Simulation summary

Al$_2$O$_3$/Si(001), O atom (bonded to 1 P at 1.65 Å and 1 Si at 1.67 Å with an angle of 158°; bonded to the added P; 0.1 Å into the Si from the interface) at a Si dangling bond (backed by two Si and one O) with P in place of the Si (charge 0; 0.5 Å into the Si from the interface) in a stack | PBEsol ΔSCF on HSE06 geometries (remark: atoms' shifts narrowly missed their lab check; one small model of the interface; includes this model's interface dipole) | O 1s CLS vs. mean BE inside defect-free a-Al$_2$O$_3$ -0.32 eV | initial-state (IS) core-level shift ΔE$_{IS}$ of O 1s, with the mean binding energy inside the defect-free amorphous Al$_2$O$_3$ taken as zero 0.79 eV | ΔBE(O 1s), final-state component, w.r.t. avg. BE inside defect-free a-Al$_2$O$_3$ -1.11 eV
amorphous In-Ga mixed oxide with a molar In-to-Ga ratio of 2:1, O atom (neighbours In at 2.16 Å (which has 5 O), In at 2.17 Å (5 O), In at 2.21 Å (5 O), In at 2.31 Å (6 O); 2.88 Å from the defect) at an O vacancy holding two H (charge 0; as two H on metals; the missing O was bonded to 4 In; nearest metals In at 2.2 Å, In at 2.2 Å, In at 2.3 Å, In at 2.4 Å and Ga at 3.7 Å) | r²SCAN ΔSCF (remark: not checked against measurements; a learned potential made the glass) | O 1s BE shift vs. mean O BE of the defect-free film 0.40 eV
amorphous indium gallium zinc oxide with an atomic ratio of In:Ga:Zn = 2:3:1, O atom (neighbours Ga at 1.80 Å (which has 4 O), In at 2.14 Å (6 O), In at 2.14 Å (6 O)), quenched structure 6, no defects | HSE06 ΔSCF on r²SCAN geometries (remark: not checked against measurements; a learned potential made the glass) | O 1s BE shift vs. mean O BE of the defect-free film -0.26 eV
amorphous indium gallium zinc oxide with an atomic ratio of In:Ga:Zn = 3:1:1, O atom (neighbours Ga at 1.84 Å (which has 4 O), Ga at 1.98 Å (5 O), In at 2.14 Å (6 O); 2.47 Å from the defect) at interstitial H (charge -1; as H on metal; nearest metals Ga at 1.8 Å, In at 1.9 Å, Zn at 3.0 Å, In at 3.4 Å and In at 3.4 Å) | HSE06 ΔSCF on r²SCAN geometries (remark: not checked against measurements; a learned potential made the glass; usually not the lowest form at this charge; without the cell's charged background, about 0.2 eV higher per unit of positive charge) | O 1s BE shift vs. mean O BE of the defect-free film -0.09 eV
amorphous In-Ga-Zn oxide (In:Ga:Zn = 5:1:6), O atom (neighbours Zn at 2.01 Å (which has 4 O), Zn at 2.03 Å (4 O), In at 2.04 Å (5 O), In at 2.18 Å (6 O)), defect-free, quenched sample 7 | r²SCAN ΔSCF (remark: not checked against measurements; a learned potential made the glass) | O 1s BE shift vs. mean O BE of the defect-free film 0.15 eV
clean h-La$_2$O$_3$(0001) surface, O atom (bonded to C; O-C 1.15 Å) of intact adsorbed Mo(CO)6, surface coverage 0.83 nm⁻² | HSE06 ΔSCF on r²SCAN+rVV10 geometries (remark: not checked against measurements; a bond of the surface opens; a little less sure, as it converged slowly) | shift in O 1s binding energy from O bonded to C in gaseous hexacarbonylmolybdenum -2.36 eV
hydroxylated α-Al2O3(0001), with 15.3 bridging OH per nm², surface O atom (bonded to 2 Al, and to Ru of the adsorbate; accepting an H bond from O; 0.1 Å below the adsorbate-free surface's top heavy atom) beside the adsorbed product of the step O-H* + RuCp2 → O-Ru(C5H5)* + CpH, coverage 0.73 per nm² | r²SCAN ΔSCF on r²SCAN+rVV10 geometries (remark: its lab check passed, but had no case like this; the product may have lower forms) | E$_B$(O 1s) − E$_B$(substrate O 1s) -1.13 eV | initial-state component of the O 1s binding energy shift with respect to the substrate line -0.79 eV | final-state component of the O 1s CLS (referenced to the substrate line) -0.34 eV
HfO2 on Ge(001), O atom (bonded to 1 Ge at 1.73 Å and 1 Hf at 2.00 Å with an angle of 171°; 3.7 Å from the defect's centre; 0.8 Å into the amorphous HfO2 from the interface) at a Ge dangling bond (backed by three Ge) (charge -1; 0.2 Å into the Ge from the interface) in a stack | r²SCAN ΔSCF on HSE06 geometries (remark: atoms' shifts narrowly missed their lab check; one small model of the interface) | O 1s CLS vs. mean BE inside defect-free a-HfO$_2$ -0.47 eV
amorphous In-Ga-Zn oxide (In:Ga:Zn = 3:2:1), O atom (neighbours Ga at 1.91 Å (which has 5 O), In at 2.06 Å (6 O), In at 2.18 Å (6 O), In at 2.32 Å (6 O); 2.36 Å from the defect) at an O vacancy (charge +2; the missing O was bonded to 3 In and 1 Zn; nearest metals In at 2.3 Å, In at 2.3 Å, Zn at 2.5 Å, In at 2.5 Å and Ga at 3.4 Å) | LAK ΔSCF on r²SCAN geometries (remark: not checked against measurements; a learned potential made the glass; includes a lasting rearrangement of the glass; without the cell's charged background, about 0.2 eV higher per unit of positive charge) | O 1s BE shift vs. mean O BE of the defect-free film 0.07 eV
amorphous ZrO2 on amorphous SiO2, O atom (bonded to 1 Si at 1.61 Å and 1 Zr at 1.94 Å with an angle of 136°; 2.8 Å from the defect's centre; 0.4 Å into the amorphous SiO2 from the interface) at an O vacancy (charge 0; 0.3 Å into the amorphous ZrO2 from the interface) in a stack | r²SCAN ΔSCF on HSE06 geometries (remark: atoms' shifts narrowly missed their lab check; one small model of the interface; includes this model's interface dipole) | O 1s CLS vs. mean BE inside defect-free a-ZrO$_2$ 0.19 eV
hydroxylated anatase TiO$_2$(001) surface (4.7 terminal OH/nm²), O atom (in Br2HOTi; bonded to H and Ti, and to Ti of the surface) of the adsorbed product of the step O-TiBr3* + H2O → O-TiBr2(OH)* + HBr (earlier: TiBr4 binds at O-H and loses Br as HBr), surface coverage 0.78 nm⁻² | HSE06 ΔSCF on r²SCAN+rVV10 geometries (remark: not checked against measurements; the real surface's full reconstruction is left out; the product may have lower forms) | XPS chemical shift of O 1s vs. O bonded to 2 H in H$_2$O(g) -2.51 eV
α-cristobalite SiO$_2$(101) surface with 4.9 single silanol groups per nm², O atom (in C4H9O2Sb; bonded to C and Sb; accepting an H bond from O; one of 2 alike) of the adsorbed product of the step O-Sb(OEt)2* + H → O-Sb(OEt)(OCHMe)* + H2 (earlier: Sb(OEt)3 binds at O-H and loses OEt as EtOH), surface coverage 0.61 nm⁻² | PBEsol ΔSCF on r²SCAN+rVV10 geometries (remark: not checked against measurements; the product may have lower forms; less sure, as electrons probably drifted into a level that the hole pulls down) | core-level O 1s binding-energy shift (relative to O bonded to C and Sb in gaseous Sb(OEt)3) 0.21 eV
a-HfO$_2$/a-In$_3$GaZn$_2$O$_8$ stack, O atom (bonded to 2 In at 2.15 to 2.17 Å and 2 Hf at 2.22 to 2.33 Å; 4.5 Å from the defect's centre; 0.8 Å into the amorphous In3GaZn2O8 from the interface) at an O vacancy (charge +2; 0.1 Å into the amorphous HfO2 from the interface) in a stack | r²SCAN ΔSCF on HSE06 geometries (remark: atoms' shifts narrowly missed their lab check; one small model of the interface; includes a wider rearrangement of the stack; atoms move off their sites) | O 1s CLS vs. mean BE inside defect-free a-In$_3$GaZn$_2$O$_8$ 0.26 eV
hydroxylated monoclinic HfO2(001), with 7.6 bridging OH per nm², O atom (bonded to C, and to 2 Hf of the surface; accepting an H bond from O) of intact adsorbed CO2, coverage 0.95 per nm² | PBEsol ΔSCF on r²SCAN+rVV10 geometries (remark: not checked against measurements; a bond of the surface opens) | O 1s core-level shift (CLS) from the line of O bound to C in gas-phase CO$_2$ -4.56 eV
HZO (HfZrO$_4$) in #7, tantalum incorporated on the hafnium sublattice neighboring silicon incorporated on the hafnium sublattice, polar orthorhombic phase, Hf and Zr in alternate (001) planes, charge +1, atom: O with 1 Si at 1.70 Å, 2 Zr at 2.20 to 2.39 Å and 1 Hf at 2.79 Å, 1.7 Å from the defect | r²SCAN ΔSCF (remark: such values missed their lab check) | O 1s XPS chemical shift vs. the equivalent site in the defect-free crystal 0.50 eV | O 1s binding energy minus its site-averaged value in the defect-free lattice 0.73 eV | initial-state O 1s binding-energy shift with respect to the corresponding site in the pristine crystal 0.32 eV | final-state term of the O 1s CLS (referenced to the equivalent site in the defect-free bulk) 0.18 eV
amorphous In-Ga-Zn oxide (In:Ga:Zn = 1:1:2), O atom (neighbours Zn at 1.96 Å (which has 5 O), Zn at 1.99 Å (3 O), Zn at 2.00 Å (3 O), Zn at 2.00 Å (4 O); 2.54 Å from the defect) at an O vacancy holding one H (charge -1; as H on metal; the missing O was bonded to 2 Ga and 1 Zn; nearest metals Ga at 1.5 Å, Ga at 1.7 Å, Zn at 2.1 Å, Zn at 3.2 Å and Zn at 3.4 Å) | r²SCAN ΔSCF (remark: not checked against measurements; a learned potential made the glass; metals trap two of the electrons, and in HSE06 such forms are almost never as stable as charge +1; without the cell's charged background, about 0.2 eV higher per unit of positive charge) | O 1s BE shift vs. mean O BE of the defect-free film -0.75 eV